{"formula": "Te2 W1", "case": "nanosheet, -1.6% uniaxial strain in its plane, at right angles to a shortest lattice vector", "xc": "HSE06@PBE", "remark": "doubtful: the step to a band edge, which was taken from another method's bands, may not hold here", "electron affinity [eV]": 3.12}